Computed values

OsIrAl<sub>3</sub> (I4mm) by r²SCAN (remark: the magnetic order is undecided) -> magnetic moment per atom 0.01 μ_B/atom
Ba35ZnO36 (P3m1) by r²SCAN0 -> magnetic moment per atom 0.00 μ_B/atom
Sc<sub>3</sub>Sb<sub>2</sub> (P4/nmm) by r²SCAN (remark: the magnetic order is undecided) -> magnetic moment per atom 0.10 μ_B/atom
ordered K<sub>0.5</sub>Na<sub>0.5</sub>Ir<sub>2</sub>ZnGe<sub>2</sub> (Pmma) by r²SCAN+rVV10 -> magnetic moment per atom 0.00 μ_B/atom
Ba2MoO5 (Pnma) by r²SCAN -> magnetic moment per atom 0.00 μ_B/atom
Zn<sub>6</sub>Al<sub>10</sub>B (R-3m) by r²SCAN -> magnetic moment per atom 0.00 μ_B/atom
Hf<sub>5</sub>In<sub>2</sub>B<sub>8</sub> (C2/m) by r²SCAN -> magnetic moment per atom 0.00 μ_B/atom
Mn<sub>2</sub>TiO<sub>5</sub> (C2/c) by HSE -> magnetic moment per atom 0.00 μ_B/atom
pyrochlore lutetium pyrogermanate (Fd-3m) by r²SCAN+rVV10 -> magnetic moment per atom 0.00 μ_B/atom
KTa<sub>14</sub>Nb<sub>4</sub>Se<sub>4</sub> (P4/mmm) by r²SCAN -> magnetic moment per atom 0.00 μ_B/atom
NaCoSi (P4/nmm) by r²SCAN -> magnetic moment per atom 0.00 μ_B/atom
Pd<sub>2</sub>ZnSi (Fm-3m) by r²SCAN -> magnetic moment per atom 0.00 μ_B/atom